Calculated properties

When the reaction Ir(CH3C(O)CHC(CH2)O)(acac)* → Ir(acac)* + CH3C(O)CHC(CH2)O* on Al/Ir-terminated IrAl(110) (acac: acetylacetonate) is calculated with RPBE//rev-vdW-DF2, the activation barrier relative to the adsorbed reactant is 0.44 eV.
We ran r2SCAN on the 21 O atoms (those within 4 Å of the defect) at an O vacancy with one H 4.3 Å away (charge -1; as H on metal; the missing O was bonded to 1 In and 2 Ga; the metals nearest to the vacant site are Ga at 1.6 Å, Ga at 1.7 Å, In at 1.8 Å, Ga at 2.7 Å and Ga at 4.2 Å) in amorphous In-Ga oxide (In:Ga = 1:1) (remark: not checked against measurements; a learned potential made the glass; metals trap two of the electrons, and in HSE06 such forms are almost never as stable as charge +1; without the cell's charged background, about 0.2 eV higher per unit of positive charge) and found that its mean O 1s binding energy shift in the initial-state approximation, relative to the same atoms without the defect is 0.00 eV.
We ran LDA on a (001) CaTiO$_{3}$/CaHfO$_{3}$ perovskite SL (layering 1/1 (cation planes), stress-free, SG P21, pseudocubic frame with a ≤ b, single-domain, 0 K, clamped lattice) (remark: the same calculation in r2SCAN+rVV10 missed its lab check; the cell is polar, so this may be a frozen ferroelectric's response; r2SCAN+rVV10 overestimates undoped CaTiO3's permittivity) and found that its average total (electronic + ionic) dielectric constant is 61.7, its zero-frequency relative permittivity along the layer normal is 40.0, its static relative permittivity along the a axis is 88.7, its b-axis static dielectric constant is 56.4 and its static ε$_{r}$ along c is 39.9.
We ran RPBE on r2SCAN geometries on Li interstitial in a-TaB$_{2}$ (inserted into the largest voids, then relaxed, average over sites) (remark: the same calculation in r2SCAN missed its lab check; a learned potential made the glass; other atoms move most in some hops; the glass settled further at some sites; single hops understate the barrier to diffusion) and found that its minimum single-hop barrier is 2.23 eV and its E$_{sol}$ at the TS of the minimum-barrier hop (vs. bulk Li) is 2.15 eV.
We ran PBEsol on an SnS-type monolayer of SnGeS2 (Ge and S above, Sn and S below) (relaxed from a polar start) (remark: not checked against measurements) and found that its valence band edge E$_{v}$ relative to the vacuum above the top surface is -4.896 eV and its conduction band edge E$_{c}$ relative to the vacuum level on the upper side is -3.640 eV.
When a pair made of Al-site Ca and Al-site Ti in wurtzite aluminum nitride (#186) (q = -1, S = 1/2, approximate Cs symmetry) is calculated with r2SCAN on HSE06 geometries, the N↑ − N↓ summed over all Al atoms is 0.06 electrons, the N↑ − N↓ summed over all Ca atoms is 0.00 electrons, the N↑ − N↓ summed over all N atoms is 0.09 electrons and the N↑ − N↓ summed over all Ti atoms is 0.85 electrons.
When an O atom (neighbours Ga at 1.90 Å (which has 4 O), Ga at 1.90 Å (5 O), Ga at 2.12 Å (5 O), Zn at 2.14 Å (4 O); 3.09 Å from the defect) at an O vacancy (charge +2; the missing O was bonded to 3 Ga and 1 Zn; nearest metals Ga at 2.1 Å, Ga at 2.3 Å, Ga at 2.8 Å, Zn at 2.9 Å and Ga at 3.1 Å) in amorphous Ga-Zn oxide (Ga:Zn = 5:1) (1 eV broadening, energy scale calibrated to ZnO's measured peak) is calculated with r2SCAN with half a core hole (remark: not checked against measurements; a learned potential made the glass; includes a lasting rearrangement of the glass), the cross section at the 1st of 2 maxima in the O K-edge NEXAFS spectrum is 0.96 Mb and the σ$_{abs}$ at O K-edge peak 2 of 2 is 1.45 Mb.
We ran rev-vdW-DF2 on the reaction Ru(EtCp)(dmpd)* → Ru(CH3C(CH2)CHC(CH2)CH2)(EtCp)* + H* on Ru(10-15) precovered with 5.9 CO per nm² (1.69 nm² cell, dmpd: 2,4-dimethylpentadienyl) (remark: this method missed its lab check on clean surfaces' barriers) and found that its activation barrier relative to the adsorbed reactant is 0.85 eV.
We ran r2SCAN+rVV10 on the reaction Ca-O + NH3 → Ca-NH2 + H-O of one molecule with one Ca-O bond in amorphous CaMgSi2O6 (at one 2.38 Å bond picked for a low transition state, with the attacked Ca bonded to 5 O, and the leaving O to 1 Si and 3 Ca at angles of 112°, 118° and 136° to the bond, at the transition state) (remark: a learned potential made the glass; other bonds change too) and found that its Bader charge on Ca at the site of attack is 1.60 e, its Bader charge of the leaving oxygen is -1.48 e, its net atomic charge of the molecule's N from Bader analysis is -1.44 e and its net Bader charge on the transferring H is 0.65 e.
When low-density amorphous InGaZnO$_{4}$ (4.75 g/cm³) containing one interstitial O$_{2}$ molecule (mean for sites next to voids, Fermi energy at the conduction band edge, with respect to gaseous O$_{2}$) is calculated with DD-PBE0 (remark: a learned potential made the glass; not checked against measurements, and a related check on crystals missed; without dispersion), the E$_{form}$, charge state 0 is -0.01 eV, the E$_{form}$, charge state -1 is -1.13 eV and the E$_{form}$, charge state -2 is -1.67 eV.
We ran r2SCAN on B on Ga's site next to interstitial Be in wurtzite GaN (P63mc) (charge +2, Cs symmetry, local vibrational mode: the 2nd highest of 13, mainly a stretch of N-Be) and found that its modal KE fraction (N neighbour, 1.64 Å from defect Be) is 0.44, its mode kinetic energy fraction on the defect Be is 0.41, its mode kinetic energy fraction on the defect B is 0.04 and its inclination to the c axis of the motion of the beryllium atom in the defect is 62 °.
We ran RPBE on r2SCAN geometries on In diffusion via vacancies in tantalum diboride (#191) (Ta-site substitutional–vacancy pair, vacancy also on the Ta site) (remark: not checked against measurements) and found that its impurity–vacancy binding energy (positive if attractive) is 0.18 eV.